DFT results

rutile-type FeF2 by r²SCAN+U -> density 4.24 g/cm³, energy above competing phases -193 meV/atom [experiment: density 4.28 g/cm³ (rutile)]
trigonal Zn3GdO4 in P-3m1, no. 164 by r2SCAN -> density 6.09 g/cm³, energy above competing phases 168 meV/atom, cohesive energy 4.49 eV/atom, states at Fermi level 0.08 per eV per atom
triclinic ReYNSeF2 in P-1, no. 2 by r²SCAN+rVV10 -> density 6.82 g/cm³, energy above competing phases 89 meV/atom, cohesive energy 5.92 eV/atom
tetragonal Sc2SrO2 in P4/nmm, no. 129 by r2SCAN -> density 3.42 g/cm³, energy above competing phases 67 meV/atom, cohesive energy 5.61 eV/atom, states at Fermi level 0.45 per eV per atom
CrRh3O6 in P21/c by r²SCAN+U -> density 7.46 g/cm³, energy above competing phases 7 meV/atom
monoclinic Sc2LaN3 in Pm, no. 6 by r2SCAN -> density 4.94 g/cm³, energy above competing phases 78 meV/atom, cohesive energy 6.28 eV/atom
Li3MnO4 in Pmn21 by r2SCAN -> density 2.81 g/cm³, energy above competing phases 2 meV/atom, cohesive energy 4.49 eV/atom
LuAl3O6 in P63/m by r2SCAN -> density 6.07 g/cm³, energy above competing phases 124 meV/atom, cohesive energy 6.56 eV/atom
orthorhombic Mn6V2Nb in Fmmm, no. 69 by r2SCAN -> density 6.64 g/cm³, energy above competing phases 38 meV/atom, cohesive energy 3.99 eV/atom, states at Fermi level 0.49 per eV per atom
Ca2CuFeO3S in P4/nmm by r2SCAN -> density 4.30 g/cm³, energy above competing phases 15 meV/atom, cohesive energy 5.14 eV/atom
Hg2Sn in Fm-3m by r²SCAN+rVV10 -> density 10.49 g/cm³, energy above competing phases 125 meV/atom, cohesive energy 1.53 eV/atom, states at Fermi level 0.36 per eV per atom
Cs3CdO2(NO3) in P-1 by r2SCAN -> density 4.46 g/cm³, energy above competing phases 29 meV/atom, cohesive energy 3.34 eV/atom